formula	space group	case	theory	remark	base-10 logarithm of the diffusivity D (m²/s) at 100 °C	base-10 logarithm of the diffusivity D (m²/s) at 400 °C	base-10 logarithm of the diffusivity D (m²/s) at 800 °C	diffusion activation energy Q (from the slope of the Arrhenius plot at 400 °C) [eV]	log10 of the diffusion pre-exponential factor D0 (m²/s) at 400 °C
TiAlN2	I41/amd	argon diffusing interstitially, Ar on the N site with that atom kicked out in the ground state, along the fastest diffusion direction, in the (001) plane	PBEsol + harmonic transition-state theory on rescaled r2SCAN geometries and vibrations	not checked against measurements; the small cell strains the interstitial, raising its energy; the small cell strains the saddle, raising its energy; most of the impurity would be trapped at vacancies, so a measured diffusivity would be lower	-43.0	-26.8	-19.3	2.70	-6.6